Calculated properties

Task: estimate the PBEsol result for tetragonal Al4Ni2RhIr [No. 123].
Answer: C33 243.1 GPa, C44 128.0 GPa, polycrystalline Poisson's ratio ν (Hill average) 0.306, aggregate compressional wave velocity V_P 6.070 km/s, transverse sound velocity v_t of the polycrystalline aggregate 3.210 km/s and Debye temperature (elastic) 460.0 K